| Crystal | Space group | Method | G_Hill [GPa] | E_VRH [GPa] | Poisson's ratio (Voigt–Reuss–Hill average) |
|---|---|---|---|---|---|
| In6Se5S | Cm, no. 8 | PET-OMat-S+D3(BJ) (machine-learned potential) | 15.22 | 38.71 | 0.272 |